Computed values

formula, case, method, remark, result
gaseous AlF3(thf), name: trifluoro(tetrahydrofuran)aluminium, ωB97M-V//ωB97X-D3(BJ), -, "C 2p contribution to the orbital occupied by the extra electron in the rearranged anion 84 %; O 2p contribution to the orbital occupied by the extra electron in the rearranged anion 8 %; H 1s contribution to the orbital occupied by the extra electron in the rearranged anion 6 %; excess-electron orbital RMS radius, rearranged anion 1.7 Å"
gaseous (CF3)2CHOH, name: hexafluoroisopropanol, ωB97M-V//ωB97X-D3(BJ), -, "C 2p contribution to the orbital occupied by the extra electron in the rearranged anion 58 %; F 2p contribution to the orbital occupied by the extra electron in the rearranged anion 20 %; C 2s contribution to the orbital occupied by the extra electron in the rearranged anion 10 %; H 1s contribution to the orbital occupied by the extra electron in the rearranged anion 5 %; part of the additional electron's orbital in the structurally rearranged anion not attributable to the isolated atoms' occupied shells 5 %; excess-electron orbital RMS radius, rearranged anion 1.3 Å"
gaseous MoO2Et, name: ethyldioxomolybdenum, ωB97M-V//ωB97X-D3(BJ), -, "C 2p contribution to the orbital occupied by the extra electron in the rearranged anion 38 %; Mo 4d contribution to the orbital occupied by the extra electron in the rearranged anion 37 %; O 2p contribution to the orbital occupied by the extra electron in the rearranged anion 18 %; excess-electron orbital RMS radius, rearranged anion 1.7 Å"
gaseous CF3CH2CF3, "name: 1,1,1,3,3,3-hexafluoropropane", ωB97M-V//ωB97X-D3(BJ), the ion is at best metastable, "C 2p contribution to the orbital occupied by the extra electron in the rearranged anion 60 %; F 2p contribution to the orbital occupied by the extra electron in the rearranged anion 18 %; C 2s contribution to the orbital occupied by the extra electron in the rearranged anion 11 %; H 1s contribution to the orbital occupied by the extra electron in the rearranged anion 6 %; excess-electron orbital RMS radius, rearranged anion 1.6 Å"